ordered Ba<sub>0.5</sub>Ca<sub>0.5</sub>ZnSn (space group #44) was studied in DFT (r2SCAN) (remark: doubtful: it includes the strain energy of another functional's geometry), where its ΔH<sub>mix</sub> relative to BaZnSn (P63/mmc) and CaZnSn (P63/mmc) equals 27.57 meV per atom.